Simulation summary

With r2SCAN, we obtain for ZnSrC2N4 (Cmcm) an a-axis length of 3.601 Å, a lattice parameter b of 19.97 Å, a unit cell dimension c of 6.366 Å, a ρ_calc of 3.381 g/cc, an average nearest-neighbor distance of 1.484 Å and an average distance d_avg from Zn to the 4 nearest atoms of 2.014 Å.

Calculations on HfSe2Cl2 (P-1) with r2SCAN+D3(BJ) yield an a-axis length of 6.425 Å, a lattice parameter b of 6.851 Å, a unit cell dimension c of 7.158 Å, a ρ_calc of 5.369 g/cc, an average nearest-neighbor distance of 2.454 Å and an average distance d_avg from Cl to the 2 nearest atoms of 2.594 Å.

With r2SCAN+D3(BJ), we obtain for Pt2TiS2Se4 (P3m1) an a-axis length of 3.614 Å, a unit cell dimension c of 16.71 Å, a ρ_calc of 7.186 g/cc, an average nearest-neighbor distance of 2.472 Å, a d_min(Ti–first shell) of 2.439 Å and a distance from Ti to its farthest first-shell neighbor of 2.591 Å.

Calculations on quartz (SiO2) (P3221) (under an applied pressure of 4 GPa) with r2SCAN yield an a-axis length of 4.770 Å, a unit cell dimension c of 5.304 Å, a ρ_calc of 2.864 g/cc, an average nearest-neighbor distance of 1.607 Å, a d_min(O–first shell) of 1.607 Å and a distance from O to its farthest first-shell neighbor of 1.614 Å. In experiments on SiO2 (α-quartz, P3121) at ambient pressure, a = 4.91, c = 5.371 Å (natural mineral, XRD Rietveld). In experiments on SiO2 (β-quartz (low-temperature, trigonal), P3121) at ambient pressure, the density is 2.65 g/cm³ (298 K).

With r2SCAN, we obtain for B6N5P (Pmm2) an a-axis length of 2.668 Å, a lattice parameter b of 8.091 Å, a unit cell dimension c of 3.769 Å, a ρ_calc of 3.385 g/cc and an average nearest-neighbor distance of 1.603 Å.

With r2SCAN+rVV10, we obtain for Pt3S2Se4 (P3m1) an a-axis length of 3.668 Å, a unit cell dimension c of 15.68 Å, a ρ_calc of 8.770 g/cc and an average nearest-neighbor distance of 2.467 Å.

With HSE06, we obtain for Zn3Cd3SeTe5 (P3m1) (+2% strain applied along the [0001] axis) an a-axis length of 4.406 Å, a unit cell dimension c of 22.42 Å, a ρ_calc of 5.509 g/cc, an average nearest-neighbor distance of 2.699 Å, a d_min(Zn–first shell) of 2.496 Å and a distance from Zn to its farthest first-shell neighbor of 2.702 Å.

With PBEsol, we obtain for GaAlIn2Se4 (P1) (under biaxial strain of -1.6% in the (001) plane) an a-axis length of 6.067 Å, a lattice parameter b of 6.179 Å, a unit cell dimension c of 6.897 Å, a ρ_calc of 5.265 g/cc, an average nearest-neighbor distance of 2.560 Å and a d_min(Ga–first shell) of 2.409 Å.

With r2SCAN, we obtain for Ni2Y2Te (P-6m2) an a-axis length of 4.024 Å, a unit cell dimension c of 7.923 Å, a ρ_calc of 6.318 g/cc, an average nearest-neighbor distance of 2.740 Å, a d_min(Te–first shell) of 3.171 Å and a distance from Te to its farthest first-shell neighbor of 3.171 Å.

With r2SCAN, we obtain for NbPd2 (Immm) an a-axis length of 2.827 Å, a lattice parameter b of 3.928 Å, a unit cell dimension c of 8.415 Å, a ρ_calc of 10.87 g/cc and an average nearest-neighbor distance of 2.795 Å.

Calculations on AlBAs2 (P-4m2) (under biaxial strain of -0.5% in the (001) plane) with r2SCAN yield an a-axis length of 3.641 Å, a unit cell dimension c of 5.434 Å, a ρ_calc of 4.325 g/cc, an average nearest-neighbor distance of 2.217 Å, a d_min(B–first shell) of 2.157 Å and a distance from B to its farthest first-shell neighbor of 2.157 Å.

Calculations on Cs5K3S2Se2 (Cm) with r2SCAN yield an a-axis length of 18.88 Å, a lattice parameter b of 5.709 Å, a unit cell dimension c of 9.858 Å, a ρ_calc of 3.185 g/cc, an average nearest-neighbor distance of 3.409 Å and a conventional unit-cell parameter β of 99.97 deg.

Calculations on GaS2 (P1) with r2SCAN yield an a-axis length of 3.699 Å, a unit cell dimension c of 6.838 Å, a ρ_calc of 3.219 g/cc, an average nearest-neighbor distance of 2.181 Å and an average distance d_avg from S to the 2 nearest atoms of 2.233 Å.

With r2SCAN, we obtain for SiC (P42/mnm) an a-axis length of 5.287 Å, a unit cell dimension c of 3.075 Å, a ρ_calc of 3.098 g/cc, an average nearest-neighbor distance of 1.859 Å, a d_min(Si–first shell) of 1.859 Å and a distance from Si to its farthest first-shell neighbor of 1.906 Å. Experimentally, SiC (6H, 15R and 3C mixture) has a density of 3.22 g/cm³ (ceramic, hot-pressed, mixed polytypes).

Calculations on Cu2CdSnS2Te2 (Fmm2) (at 2 GPa) with r2SCAN yield an a-axis length of 8.263 Å, a lattice parameter b of 8.290 Å, a unit cell dimension c of 11.52 Å, a ρ_calc of 5.703 g/cc and an average nearest-neighbor distance of 2.423 Å.

Calculations on GaNiLa2 (R3m) with r2SCAN yield an a-axis length of 4.420 Å, a unit cell dimension c of 17.58 Å, a ρ_calc of 6.804 g/cc and an average nearest-neighbor distance of 2.782 Å.

Calculations on Ga4InAs2Sb3 (R3m) (-0.75% strain applied along the [0001] axis) with r2SCAN yield an a-axis length of 4.278 Å, a unit cell dimension c of 51.90 Å, a ρ_calc of 5.503 g/cc, an average nearest-neighbor distance of 2.557 Å, a d_min(In–first shell) of 2.627 Å and a distance from In to its farthest first-shell neighbor of 2.822 Å.

Calculations on GaTi2N MAX phase with r2SCAN yield an a-axis length of 2.997 Å, a unit cell dimension c of 13.25 Å, a ρ_calc of 5.782 g/cc, an average nearest-neighbor distance of 2.252 Å and a minimum pair distance r_min around Ga sites of 2.767 Å. In the lab, GaTi2N (P63/mmc) shows a = 3.003 Å (hexagonal) and a density of 5.75 g/cm³ (hexagonal, calculated from lattice parameters).

Calculations on CuRuMo2 (P4mm) with r2SCAN yield an a-axis length of 3.181 Å, a unit cell dimension c of 5.612 Å, a ρ_calc of 10.43 g/cc and an average nearest-neighbor distance of 2.626 Å.

With r2SCAN, we obtain for K4FrBr5 (Immm) (+2.4% strain applied along the [010] axis) an a-axis length of 4.745 Å, a lattice parameter b of 7.062 Å, a unit cell dimension c of 24.08 Å, a ρ_calc of 3.206 g/cc, an average nearest-neighbor distance of 3.314 Å and a d_min(Fr–first shell) of 3.531 Å.

Calculations on CdAg2SiSe4 (I-42m) (+1% strain applied along the [001] axis) with HSE06 yield an a-axis length of 5.819 Å, a unit cell dimension c of 12.28 Å, a ρ_calc of 5.367 g/cc, an average nearest-neighbor distance of 2.434 Å, a d_min(Se–first shell) of 2.291 Å and a distance from Se to its farthest first-shell neighbor of 2.688 Å.

Calculations on Sn4NiCo (R-3m) with r2SCAN yield an a-axis length of 4.361 Å, a unit cell dimension c of 21.42 Å, a ρ_calc of 8.366 g/cc and an average nearest-neighbor distance of 2.657 Å.

Calculations on ZnBa (Cmcm) with PBEsol yield an a-axis length of 5.170 Å, a lattice parameter b of 11.22 Å, a unit cell dimension c of 4.532 Å, a ρ_calc of 5.123 g/cc and an average nearest-neighbor distance of 2.945 Å.

Calculations on Ni2Si3 (P63/mmc) with r2SCAN yield an a-axis length of 3.656 Å, a unit cell dimension c of 11.08 Å, a ρ_calc of 5.221 g/cc and an average nearest-neighbor distance of 2.311 Å.

Calculations on HfSrO3 (Cmcm) (under biaxial strain of -2% in the (001) plane) with r2SCAN yield an a-axis length of 7.968 Å, a lattice parameter b of 8.062 Å, a unit cell dimension c of 8.315 Å, a ρ_calc of 7.812 g/cc, an average nearest-neighbor distance of 2.160 Å and a d_min(Sr–first shell) of 2.484 Å. Experiment gives unstrained HfSrO3 (orthorhombic perovskite, Pnma) a density of 7.6 g/cm³.

With r2SCAN, we obtain for ZrNiCuSi2 (I-4m2) an a-axis length of 3.739 Å, a unit cell dimension c of 9.913 Å, a ρ_calc of 6.461 g/cc, an average nearest-neighbor distance of 2.409 Å, a d_min(Si–first shell) of 2.290 Å and a distance from Si to its farthest first-shell neighbor of 2.311 Å.

Calculations on In2Rh (I4/mcm) with PBEsol yield an a-axis length of 6.369 Å, a unit cell dimension c of 5.780 Å, a ρ_calc of 9.422 g/cc, an average nearest-neighbor distance of 2.748 Å and a minimum pair distance r_min around Rh sites of 2.748 Å.

With HSE06, we obtain for NaSe (P63/mmc) an a-axis length of 4.685 Å, a unit cell dimension c of 10.80 Å, a ρ_calc of 3.299 g/cc, an average nearest-neighbor distance of 2.725 Å and an avg. NN distance (Se) of 2.425 Å. As measured, it has a = 4.685, c = 10.53 Å (Li2O2 type, X-ray diffraction) and a density of 3.35 g/cm³ (Li2O2 type).

With r2SCAN, we obtain for PbO2 (Pnma) an a-axis length of 8.085 Å, a lattice parameter b of 3.512 Å, a unit cell dimension c of 5.633 Å, a ρ_calc of 9.932 g/cc and an average nearest-neighbor distance of 2.211 Å. Experiment gives PbO2 (P42/mnm) a density of 9.3 g/cm³ (specific gravity).

With r2SCAN+D3(BJ), we obtain for Zr3S5Te (P3m1) an a-axis length of 3.715 Å, a unit cell dimension c of 18.08 Å, a ρ_calc of 4.314 g/cc, an average nearest-neighbor distance of 2.599 Å, a d_min(S–first shell) of 2.529 Å and a distance from S to its farthest first-shell neighbor of 2.578 Å.

Calculations on Al3GaN4 (Cm) (under biaxial strain of -1.5% in the (001) plane) with r2SCAN yield an a-axis length of 11.27 Å, a lattice parameter b of 3.078 Å, a unit cell dimension c of 5.432 Å, a ρ_calc of 4.111 g/cc, an average nearest-neighbor distance of 1.880 Å and a d_min(Ga–first shell) of 1.923 Å.

Calculations on Al4CdAs4S (R3m) (under biaxial strain of -0.5% in the (10-10) plane) with PBEsol yield an a-axis length of 4.030 Å, a unit cell dimension c of 49.22 Å, a ρ_calc of 3.990 g/cc, an average nearest-neighbor distance of 2.424 Å, a d_min(Cd–first shell) of 2.545 Å and a distance from Cd to its farthest first-shell neighbor of 2.560 Å.